First-principles data

According to vdW-DF-cx, ordered Cs0.5K0.5HI2 (No. 97) has an electron effective mass of 0.80 electron masses. At the DFT (PBEsol) level, LuSbO4 (No. 12) shows an electron effective mass of 0.51 electron masses. At the vdW-DF3-opt1 level, ordered La3CuSi0.5Ge0.5Se7 (No. 143) shows an electron effective mass of 0.77 electron masses. According to HSE06 hybrid DFT, Be3Hg2SSe4 (No. 160) has an electron effective mass of 0.15 electron masses. At the r2SCAN meta-GGA level, In2Al4AsP3Sb2 (C2) shows an electron effective mass of 0.16 electron masses. At the DFT (PBEsol) level, GaAl2As2Sb (No. 44) (remark: doubtful) shows an electron effective mass of 0.35 electron masses. According to mTASK, YScInN3 (No. 44) has an electron effective mass of 0.44 electron masses. According to rMS-RPBEl, ordered MgS0.6Se0.4 (No. 119) has an electron effective mass of 0.26 electron masses. At the DFT (PBEsol) level, Pb3SnTe4 (R-3m) (remark: doubtful) shows an electron effective mass of 0.12 electron masses. According to DFT-LDA, KRbS (No. 194) has an electron effective mass of 0.28 electron masses. At the TASK level, In2Si4O11 (No. 2) shows an electron effective mass of 0.78 electron masses. At the TASK level, ordered Cd0.5Mg0.5Se0.25Te0.75 (No. 160) shows an electron effective mass of 0.20 electron masses. According to DFT (PBEsol), ordered MgSi0.5Ge0.5O3 (No. 146) has an electron effective mass of 0.40 electron masses. At the TASK level, Li2ZnF4 (I4/mmm) shows an electron effective mass of 0.75 electron masses. At the r²SCAN+D3(BJ) level, Cu3PO4 (P-3m1) shows an electron effective mass of 0.82 electron masses. At the mBJ level, ordered LiMg0.5Zn0.5Bi (No. 115) shows an electron effective mass of 0.04 electron masses. According to DFT (PBEsol), PbSb2O6-type CaSb2O6 (P-31m) (-4.5% biaxial strain in the (0001) plane) has an electron effective mass of 0.42 electron masses. According to MVS, SiTeS4 (No. 10) has an electron effective mass of 0.28 electron masses. At the HSE06+D3(BJ) level, Bi2SbAsSe2Te4 (No. 6) shows an electron effective mass of 0.16 electron masses. At the HSE06 hybrid DFT level, ordered In0.75Ga0.25Sb (No. 215) (remark: doubtful: the gap is so narrow that the bands may be inverted) shows an electron effective mass of 0.02 electron masses. At the mBJ level, Sb2Ga2S5Se (C2) (remark: doubtful) shows an electron effective mass of 0.89 electron masses. According to r2SCAN meta-GGA, Rb2CaMgSb2 (No. 115) has an electron effective mass of 0.19 electron masses. According to r²SCAN+rVV10, BaAl2Po4 (I422) has an electron effective mass of 0.27 electron masses. At the r²SCAN+rVV10 level, strontium orthoplumbate (Sr2PbO4) (No. 11) shows an electron effective mass of 0.51 electron masses.